AlN (aluminum nitride), W-on-Al substitution (W_Al), charge state +3; r²SCAN; W self-force constant along the softest principal axis 44.0 eV/Å²; W self-force constant in the principal direction of intermediate stiffness 53.4 eV/Å²; on-site IFC of W (stiffest axis) 53.4 eV/Å²
c-In2O3, W-on-In substitution (W_In), In position of site symmetry C2, defect charge +3; PBEsol; W self-force constant along the softest principal axis 33.5 eV/Å²; W self-force constant in the principal direction of intermediate stiffness 38.2 eV/Å²; on-site IFC of W (stiffest axis) 45.1 eV/Å²
ZnInGaO4 (zinc indium gallium oxide) (#160), W-on-In substitution (W_In), ordered host, defect in charge state +3; r²SCAN; W self-force constant along the softest principal axis 24.0 eV/Å²; W self-force constant in the principal direction of intermediate stiffness 35.4 eV/Å²; on-site IFC of W (stiffest axis) 35.4 eV/Å²
InP (indium phosphide), W-on-In substitution (W_In), charge state +1, 2 unpaired electrons; r²SCAN; diagonal element of the isotropic on-site force-constant matrix of W 18.0 eV/Å²
Si, W interstitial defect (W_i), charge state q = 0; r²SCAN; diagonal element of the isotropic on-site force-constant matrix of W 17.3 eV/Å²
zinc-blende AlAs (F-43m), W on Al's site, charge +1, 2 unpaired electrons; HSE06; diagonal element of the isotropic on-site force-constant matrix of W 16.6 eV/Å²
wurtzite GaN (P63mc), W on Ga's site, charge +3; r²SCAN; W self-force constant along the softest principal axis 45.4 eV/Å²; W self-force constant in the principal direction of intermediate stiffness 49.1 eV/Å²; on-site IFC of W (stiffest axis) 49.1 eV/Å²
zinc-blende AlP (#216), W-on-Al substitution (W_Al), charge state +1, 2 unpaired electrons; PBEsol; diagonal element of the isotropic on-site force-constant matrix of W 19.1 eV/Å²